Calculated properties

According to r2SCAN + Kubo-Greenwood on PBEsol geometries, randomly placed V vacancies in Al3V (I4/mmm) (D022 structure, 6.2 per 100 lattice sites, or 25% of the V sites, atoms at rest, averaged over directions) (remark: not checked against measurements; unreliable and perhaps mostly an artifact, as the method gives even the perfect crystal a sizable resistivity; the host has few or slow carriers, so it may be off severalfold) has a residual electrical resistivity of 331 uOhm cm and a ρ_res/c (c = defect concentration) of 53 μΩ cm per % of sites.